## BeZnI3Br [P1]
rVV10 results
isotropic shear modulus μ (Hill approximation): 5.24 GPa
Young's modulus (Voigt–Reuss–Hill average): 13.66 GPa
largest normal-mode wavenumber at the simulation cell's Brillouin-zone center: 433.9 cm-1
excess enthalpy over a mechanical mixture of I222 BeZnI$_4$ and I222 BeZnBr$_4$: 4.142 meV/atom
isotropic Poisson ratio (VRH): 0.304

## CaLa$_2$NSb [P4/mmm, no. 123]
PET-MAD-S 1.6 (machine-learned potential) results
isotropic shear modulus μ (Hill approximation): 35.64 GPa
Young's modulus (Voigt–Reuss–Hill average): 90.41 GPa
elastic stiffness c11: 120.2 GPa
elastic stiffness c12: 33.40 GPa
elastic stiffness c13: 43.76 GPa
elastic stiffness c33: 103.2 GPa

## Mg3Zn3S4Se2 [P3m1]
PET-MAD-S 1.6 (machine-learned potential) results
isotropic shear modulus μ (Hill approximation): 24.07 GPa
Young's modulus (Voigt–Reuss–Hill average): 63.84 GPa
elastic stiffness c11: 96.20 GPa
elastic stiffness c12: 46.91 GPa
elastic stiffness c13: 39.45 GPa
elastic stiffness c33: 106.2 GPa

## CdHg$_3$Zn$_4$Te$_8$ (cadmium mercury zinc telluride) [P3m1, no. 156]
Stillinger-Weber (force field) results
isotropic shear modulus μ (Hill approximation): 18.07 GPa
Young's modulus (Voigt–Reuss–Hill average): 48.19 GPa
elastic stiffness c11: 78.88 GPa
elastic stiffness c12: 38.19 GPa
elastic stiffness c13: 32.41 GPa
elastic stiffness c33: 71.57 GPa

## FeAs2 [Pnnm], at 8 GPa
PBEsol results
isotropic shear modulus μ (Hill approximation): 136.8 GPa
Young's modulus (Voigt–Reuss–Hill average): 333.0 GPa
isotropic Poisson ratio (VRH): 0.218
longitudinal acoustic velocity (polycrystalline average): 6.838 km/s
transverse wave speed c$_T$ in a polycrystalline solid: 4.108 km/s

## Cd$_2$SeTe$_2$Zn [I$\bar{4}$m2, no. 119]
PET-MAD-S 1.6 (machine-learned potential) results
isotropic shear modulus μ (Hill approximation): 18.43 GPa
Young's modulus (Voigt–Reuss–Hill average): 48.48 GPa
elastic stiffness c11: 71.49 GPa
elastic stiffness c12: 21.93 GPa
elastic stiffness c13: 36.42 GPa
elastic stiffness c33: 60.86 GPa

## Cd$_3$Ga$_2$InS$_3$Sb$_3$ [Cm, no. 8]
MACE-MPA-0 (machine-learned potential) results
isotropic shear modulus μ (Hill approximation): 18.03 GPa
Young's modulus (Voigt–Reuss–Hill average): 47.73 GPa
largest normal-mode wavenumber at the simulation cell's Brillouin-zone center: 259.0 cm-1
excess enthalpy over a mechanical mixture of R3m CdGaSbS and R3m CdInSbS: -0.632 meV/atom
isotropic Poisson ratio (VRH): 0.323
longitudinal acoustic velocity (polycrystalline average): 3.714 km/s

## Ag$_2$ZnIn intermetallic [R3m, no. 160]
PET-MAD-S 1.6 (machine-learned potential) results
isotropic shear modulus μ (Hill approximation): 15.83 GPa
Young's modulus (Voigt–Reuss–Hill average): 43.70 GPa
elastic stiffness c11: 100.8 GPa
elastic stiffness c12: 60.61 GPa
elastic stiffness c13: 44.89 GPa
elastic stiffness c33: 66.35 GPa

## BrCa$_2$Sb [P4/mmm, no. 123]
SOGGA results
isotropic shear modulus μ (Hill approximation): 21.94 GPa
Young's modulus (Voigt–Reuss–Hill average): 54.78 GPa
elastic stiffness c11: 56.83 GPa
elastic stiffness c12: 33.07 GPa
elastic stiffness c13: 8.60 GPa
elastic stiffness c33: 117.2 GPa

## Ag$_2$SiTe$_3$ [P2$_1$/c, no. 14]
PBEsol results
isotropic shear modulus μ (Hill approximation): 13.03 GPa
Young's modulus (Voigt–Reuss–Hill average): 34.59 GPa
isotropic Poisson ratio (VRH): 0.327
longitudinal acoustic velocity (polycrystalline average): 2.855 km/s
transverse wave speed c$_T$ in a polycrystalline solid: 1.448 km/s

## Sr$_2$RuN$_2$ (strontium ruthenium nitride) [I4/mmm, no. 139]
LDA results
isotropic shear modulus μ (Hill approximation): 36.36 GPa
Young's modulus (Voigt–Reuss–Hill average): 95.43 GPa
elastic stiffness c11: 105.2 GPa
elastic stiffness c12: 80.26 GPa
elastic stiffness c13: 49.55 GPa
elastic stiffness c33: 207.0 GPa

## As$_4$BaGe$_4$Sr [P2/m, no. 10]
vdW-DF3-opt1 results
isotropic shear modulus μ (Hill approximation): 32.43 GPa
Young's modulus (Voigt–Reuss–Hill average): 80.33 GPa
isotropic Poisson ratio (VRH): 0.239